DFT results

| compound | functional | thermal trap depth of the first electron [eV] | optical trap energy of the first electron [eV] | U value of the defect [eV] |
|---|---|---|---|---|
| fourfold-coordinated vacancy adjacent to one Sn dopant in polar HfO2 at Δμ(O) = −2 eV | VASP (HSE06 single points, Freysoldt) | 2.94 | 4.56 | -0.443 |